DFT-PBEsol run on Ca2Pt4Zn3Sn (P-4m2), V_Zn⁰ (8-fold site), supercell of 30 atoms finished: electronic density of states near the Fermi level (within about 0.4 eV) = 0.356 states/eV per atom
DFT-PBEsol run on Ba2PdGa2 (001) (C2/m), 10.6 Å thick layer finished: average nearest-neighbor distance = 2.846 Å, vertical distance between the film's topmost and bottommost nuclei = 8.357 Å, smallest interatomic separation = 2.515 Å
DFT-r2SCAN run on Pd5CuSn2 (Pbam), V_Pd⁰ (site 2 of 3), supercell of 32 atoms finished: electronic density of states near the Fermi level (within about 0.4 eV) = 0.353 states/eV per atom
AM05 run on Nb6FeAs2 (P31m), V_Nb⁰ (12-fold site), relative to the pure elements, supercell of 27 atoms (remark: doubtful: it includes the strain energy of another functional's geometry) finished: formation enthalpy = 2.61 eV
DFT-HSE06 run on ScZr2Zn5 (100) (I4/mmm), 6.6 Å thick layer finished: electronic density of states near the Fermi level (within about 0.2 eV) = 0.579 states/eV per atom
PBEsol+DMFT run on RuO3 (P6322), Cl_O, 1 out of 18 finished: maximum dynamically screened moment of a d shell in the paramagnetic state = 0.187 μB, largest instantaneous d-electron local moment = 1.688 μB
BEEF-vdW run on Ca2CuO3 (Immm), La_Ca, 1 out of 10 (remark: doubtful: it includes the strain energy of another functional's geometry) finished: substitution energy E_sub = -1.34 eV
HSE12 run on La2RhPt3Si4 (C222), Sc substituting for La, 1 in 6 finished: electronic density of states near the Fermi level (within about 0.4 eV) = 0.346 states/eV per atom
DFT-r2SCAN run on Cu3Au-type VPt3, Ni_Pt, 1 out of 24 (remark: doubtful) finished: substitution energy E_sub = 0.35 eV
DFT-PBEsol run on Fe3Ge (Pm-3m), (311) surface, 6.5 Å film finished: magnetization M = 1.72 μ_B/atom
DFT-PBEsol run on Ir3B2 (Fdd2), V_B⁰, supercell of 30 atoms finished: electronic density of states near the Fermi level (within about 0.4 eV) = 0.668 states/eV per atom
DFT-PBEsol run on SnZnS2, Cu substituting for Zn in a sheet, 1 in 8 (remark: doubtful) finished: ionisation energy = 5.74 eV